Relaxed structures from a DFT study of the reaction RhH(CO)4* → RhH(CO)3* + CO* on Rh(111) precovered with 7.9 O per nm²

They can include metastable forms and reference structures, such as a clean host or a free molecule. Learned potentials proposed many of the starting structures, and made any amorphous part.

A slab (O8Rh64), relaxed in rev-vdW-DF2 with the first 32 atoms held:
72
Lattice="10.7803 0 0 -5.3901 9.336 0 0 0 25" pbc="T T F"
Rh 0 1.556 6
Rh 2.695 1.556 6
Rh 5.39 1.556 6
Rh 8.085 1.556 6
Rh -1.347 3.89 6
Rh 1.347 3.89 6
Rh 4.043 3.89 6
Rh 6.738 3.89 6
Rh -2.695 6.224 6
Rh 0 6.224 6
Rh 2.695 6.224 6
Rh 5.39 6.224 6
Rh -4.043 8.558 6
Rh -1.348 8.558 6
Rh 1.348 8.558 6
Rh 4.043 8.558 6
Rh 1.347 0.778 8.2
Rh 4.043 0.778 8.2
Rh 6.738 0.778 8.2
Rh 9.433 0.778 8.2
Rh 0 3.112 8.2
Rh 2.695 3.112 8.2
Rh 5.39 3.112 8.2
Rh 8.085 3.112 8.2
Rh -1.347 5.446 8.2
Rh 1.347 5.446 8.2
Rh 4.043 5.446 8.2
Rh 6.738 5.446 8.2
Rh -2.695 7.78 8.2
Rh 0 7.78 8.2
Rh 2.695 7.78 8.2
Rh 5.39 7.78 8.2
Rh 6.742 2.331 10.35
Rh 0.002 4.664 10.326
Rh -1.352 7.01 10.327
Rh 5.39 0.028 10.419
Rh 8.089 0.004 10.379
Rh 1.346 2.316 10.372
Rh 4.04 2.34 10.361
Rh 9.441 2.314 10.368
Rh 2.706 4.678 10.37
Rh 5.393 4.675 10.386
Rh 8.076 4.671 10.368
Rh 1.359 7.01 10.36
Rh 4.043 7.014 10.38
Rh 6.724 7.005 10.397
Rh -2.702 9.331 10.373
Rh 5.388 9.319 10.399
Rh -1.321 3.948 12.499
Rh 1.274 3.909 12.502
Rh 0.005 6.169 12.512
Rh 2.71 1.578 12.589
Rh 8.053 1.597 12.599
Rh 3.995 3.858 12.605
Rh 6.795 3.93 12.573
Rh -2.68 6.172 12.583
Rh -1.286 8.486 12.57
Rh 1.266 8.517 12.564
Rh 5.394 1.519 12.675
Rh -0.016 1.619 12.657
Rh 2.638 6.182 12.68
Rh 5.377 6.153 12.693
Rh -4.009 8.57 12.805
Rh 3.992 8.589 12.879
O 1.386 0.929 13.893
O 9.375 0.97 13.912
O 4.013 2.307 13.884
O 6.748 2.449 13.856
O 3.991 5.351 13.892
O -2.509 7.659 13.868
O 5.423 7.671 13.927
O 2.454 7.759 13.902
